Calculated properties

- In31PtS32 in P1, triclinic: r²SCAN calculated band gap 0.8 eV
- CoSbSe in P2/m, monoclinic: LDA net spin moment 0.0 Bohr magnetons per atom
- BaMg2P2 in P-3m1, trigonal: evGW0 calculated band gap 2.3 eV
- CeCu2Ge2 in I4/mmm, (103) surface: r²SCAN (remark: on (103), N next to Ce, H to Ce and Ge) r²SCAN barrier height ΔE‡ for dissociating adsorbed NH3 1.36 eV, dissociative adsorption barrier of gas-phase NH3 (r2SCAN) 0.48 eV, DFT-r2SCAN energy of side-by-side NH3 dissociation products 0.00 eV, energy of the NH3 dissociation transition state with the r2SCAN functional 0.481 eV
- BN in P63/mmc, C on N's site: the study of a defect (r2SCAN+rVV10, along one configuration coordinate) defect Huang-Rhys factor S 2.1, acceptor-related photoluminescence bandwidth (room temperature) 0.555 eV
- Ga4O8Ti in Cmc2_1, orthorhombic, NM calculation: r²SCAN D_calc 5.62 g cm⁻³, E_coh 5.31 eV per atom
- Fe3Pd4 in C2/m, monoclinic: r²SCAN ΔEf -0.1 eV per atom
- O4TiV2 in Fd-3m, cubic: r2SCAN+rVV10 calculated band gap 0.8 eV
- HfRu2Sc(211) surface in Fm-3m, cubic: r2SCAN+rVV10 γ_surf 2.9 J m⁻²
- BaBiKO6W(111) surface in F-43m, cubic: r²SCAN (remark: may be polar) γ_surf 1.2 J m⁻²
- AgSn2Se3 in C2/m, (130) surface: r2SCAN+rVV10 workfunction 4.6 eV
- Hf15O32Zr in P1, triclinic: HSE06 calculated band gap 5.6 eV